Simulation summary

1. Ge$_5$Si$_9$ (Cm): PET-MAD-S 1.6 (machine-learned potential) lowest ω$_{opt}$(Γ) (< 0 if imaginary) 84.18 cm⁻¹